Simulation summary

* cation–anion codoped Pca2₁ Hf0.5Zr0.5O2 (Gd on 6.25% of cation sites, F on 3.12% of anion sites), zero stress, single Hf15Zr15Gd2O62F2 SQS, single domain, axis 1 ∥ long axis, axis 3 ∥ P (fluorite reference): GGA-PBEsol (remark: not checked against measurements) C44 83 GPa, C55 82 GPa, C66 118 GPa
* gaseous GaH⁺, doublet, cation of: gallium monohydride: ωB97X-D3(BJ) zero-point energy correction 0.089 eV, ω_harm 1441 1/cm
* parallel bilayer of HfS2 on H-MoTe2 in AbA CaB stacking, anion positions in capital letters, lowest plane first, strained to remove the lattice mismatch: rev-vdW-DF2 (remark: not checked against measurements; rough, as the gap is nearly or fully closed) absolute VBM position (referenced to the vacuum above) -5.422 eV, vacuum-aligned CBM (top-side vacuum reference) -5.428 eV
* gas-phase reaction Al(CH3CH(CH2)CH3)F2 → Al(CH3CH(CH2)CH3)F + F: rev-vdW-DF2//PBE0-D3(BJ) (remark: not checked against measurements) reaction enthalpy at 298 K 659.3 kJ/mol
* silicon-rich a-SiN:H ([H] = 13 at.%, cell composition Si52N56H16), reaction Si-N + H2O → Si-OH + H-N of one molecule with one Si-N bond, N bound to 3 Si is displaced from Si with 1 H and 3 N ligands, at a single representative 1.75 Å bond forming Si–N–Si angles of 108° and 125°: r²SCAN on r²SCAN+rVV10 geometries (remark: the same calculation in r2SCAN+rVV10 missed its lab check on reaction energies; the glass is a bond-switching model; the attacked bond doesn't fully break) overall reaction energy from the free gas molecule and guest-free glass to the product (negative if downhill) 1.15 eV
* the reaction CCC* → C2* + C* on Al/Co-terminated CoAl(110): optB88-vdW//rev-vdW-DF2 (remark: not checked against measurements; the program warned about an electronic state) reaction energy at infinite separation of the adsorbed species 0.05 eV
* 4-layer stack of H-MoTe2 in AbA BcB CbC BaB stacking, stacking listed bottom to top, anions in uppercase: optB86b-vdW (remark: not checked against measurements) absolute VBM position (referenced to the vacuum above) -5.011 eV, vacuum-aligned CBM (top-side vacuum reference) -4.171 eV
* non-crystalline In–Ga–Zn oxide with [In]:[Ga]:[Zn] = 10:1:1, O atom (bonded to 3 In; to 4 In without the defect; 1.43 Å from the defect) at interstitial H (charge +1; as a hydroxyl; nearest metals In at 2.5 Å, In at 2.6 Å, In at 2.8 Å, In at 2.9 Å and In at 2.9 Å): r²SCAN (remark: not checked against measurements; a learned potential made the glass; the structure isn't a minimum in HSE06; includes a lasting rearrangement of the glass; without the cell's charged background, about 0.2 eV higher per unit of positive charge; with the core hole its sign may differ) O 1s BE shift (initial state only) vs. mean O BE of the defect-free film -0.22 eV, initial-state chemical shift of the O 1s XPS binding energy from the same atom's defect-free value -0.15 eV